Calculated properties

Ag<sub>2</sub>TlPBr<sub>6</sub> (R-3) by HSE06 hybrid DFT -> theoretical lowest direct bandgap 2.630 eV
VTiRh<sub>6</sub> (P4/mmm) by PET-MAD-S 1.6 (machine-learned potential) -> isotropic shear modulus μ (Hill approximation) 131.2 GPa, VRH Young's modulus 329.6 GPa, elastic stiffness coefficient c<sub>11</sub> 423.4 GPa, elastic stiffness coefficient c<sub>12</sub> 85.69 GPa, elastic stiffness coefficient c<sub>13</sub> 166.5 GPa, elastic stiffness coefficient c<sub>33</sub> 347.2 GPa
GaBiS<sub>3</sub> (P2<sub>1</sub>/m) by DFT (PBEsol) (remark: doubtful) -> ε<sub>∞</sub> (isotropic average) 10.50, long-wavelength refractive index n<sub>∞</sub> averaged over polarisation directions 3.240
AgNi<sub>7</sub> (P4/mmm) by r2SCAN meta-GGA -> theoretical VBM–CBM gap 0.00 eV
In<sub>4</sub>Al<sub>3</sub>PAs<sub>6</sub> (R3m) by evGW0@r2SCAN -> theoretical VBM–CBM gap 1.28 eV
Ca<sub>2</sub>MgNP (P4/mmm) by r2SCAN meta-GGA -> average volume per atom 18.7 Å3/atom
Sc<sub>4</sub>PSe<sub>3</sub> (Pm-3m), +2% biaxial strain in the (111) plane, other dimensions held by HSE06 hybrid DFT (remark: without LO-TO splitting) -> highest phonon wavenumber at q = 0 (without LO–TO splitting) 273 1/cm
MoN (P6<sub>3</sub>/mmc) by DFT-LDA -> DOS near E<sub>F</sub> (about ±0.2 eV) 0.376 states/eV per atom